Calculated properties

Crystal; Case; Functional; Remark; Isotropic ⁴⁷Ti hyperfine coupling a [MHz]; Axial ⁴⁷Ti hyperfine coupling b (A∥ = a + 2b) [MHz]; Quadrupole coupling eQVzz/h of ⁴⁷Ti [MHz]; Net spin on the atom (in its Voronoi cell) [electrons]
anatase (titanium dioxide); H(i)-Mg(Ti) pair, charge 0, spin 1/2, about Cs symmetry, nucleus: Ti with 6 O at 1.84 to 2.06 Å, 2.06 Å from the atom with the most spin, the higher in isotropic coupling's size of 2 such; PBEsol on HSE06 geometries; this charge is never the stable one; 2.68; -0.14; 13.2; -0.023